AgPt₂Zn₂Ga₂ (R-3m) by HSE06 => DOS within ~0.2 eV of E_F 0.240 states/eV per atom
BaCrNiAs₂ (I-4m2), at 12 GPa by PBEsol => DOS within ~0.2 eV of E_F 0.548 states/eV per atom, spin polarization near the Fermi level 17.32 %, largest single-site spin moment (m_max) 1.722 μB
W₂V₂CN₃ (Pm) by BLYP => DOS within ~0.2 eV of E_F 0.431 states/eV per atom
ScMn2Si2 (I4/mmm), on the lattice of DyMn2Si2 by HSE06 => DOS within ~0.2 eV of E_F 0.261 states/eV per atom, spin polarization near the Fermi level -26.17 %, largest single-site spin moment (m_max) 3.989 μB
Sc₂HfCu₂ (P-3m1) by r2SCAN => DOS within ~0.2 eV of E_F 0.926 states/eV per atom, direction-averaged Drude plasma frequency 2.611 eV, Drude ħω_p (ab-plane component) 2.676 eV, intraband plasma frequency ω_p (E ∥ c) 2.475 eV, product of resistivity and electron mean free path along the c direction 25.30 10⁻¹⁶ Ω m²
Ti₄Pt (R-3m), on the lattice of V4Pt by r2SCAN => DOS within ~0.2 eV of E_F 1.105 states/eV per atom
β-Nb2N (P-31m) by WC => DOS within ~0.2 eV of E_F 0.399 states/eV per atom
Mg₃AgZn₂ (P4/mmm) by r²SCAN+D3(BJ)+SOC => DOS within ~0.2 eV of E_F 0.262 states/eV per atom